Compound; Symmetry; Functional; Result; expt.
ZrReFe; Amm2; r2SCAN+rVV10; "density 11.47 g/cm^3; decomposition energy ΔEd (compound minus competing phases) 21 meV per atom; atomisation energy per atom 6.58 eV atom⁻¹; density of states at the Fermi level 0.62 per eV per atom"; -
Ba₂Ga₃Sn; Fmmm; r2SCAN; "density 5.48 g/cm^3; decomposition energy ΔEd (compound minus competing phases) -6 meV per atom; atomisation energy per atom 3.29 eV atom⁻¹; density of states at the Fermi level 0.29 per eV per atom"; -
Ag₂CdGeTe₂Se₂; C2; r2SCAN; "density 5.79 g/cm^3; decomposition energy ΔEd (compound minus competing phases) 22 meV per atom; atomisation energy per atom 2.82 eV atom⁻¹"; -
BaMg₂Sb₂; P-3m1; r2SCAN; "density 4.38 g/cm^3; decomposition energy ΔEd (compound minus competing phases) -112 meV per atom; atomisation energy per atom 3.08 eV atom⁻¹"; density = 4.47 g/cm³ (Al2CaSi2 type, X-ray density)
Mg₂CuZn; Cmcm; r2SCAN; "density 4.46 g/cm^3; decomposition energy ΔEd (compound minus competing phases) 23 meV per atom; atomisation energy per atom 2.33 eV atom⁻¹; density of states at the Fermi level 0.23 per eV per atom"; -
YSc₁₅In₁₆S₄₈; P1; HSE06+D3; "density 3.82 g/cm^3; decomposition energy ΔEd (compound minus competing phases) 54 meV per atom"; -
BiSb₂Te₃; P-3m1; LDA; "density 7.41 g/cm^3; decomposition energy ΔEd (compound minus competing phases) 3 meV per atom; density of states at the Fermi level 0.02 per eV per atom"; -
EuAl₂Se₄; Cccm; r2SCAN; "density 4.67 g/cm^3; decomposition energy ΔEd (compound minus competing phases) -58 meV per atom; atomisation energy per atom 4.22 eV atom⁻¹"; EuAl2Se4 (orthorhombic): density = 4.75 g/cm³ (X-ray density)